Computed values

GaAs:Zn ([Zn] = 10^18.65 cm⁻³, growth temperature 900 °C, anion share 0.5) by HSE (33% exact exchange) defect and phase energies with PBEsol corrections in mass action -> supersaturation -0.696 eV
LiTiO(PO$_4$) (Pnnm) by DFT (r2SCAN) -> net magnetic moment 0.00 μB per atom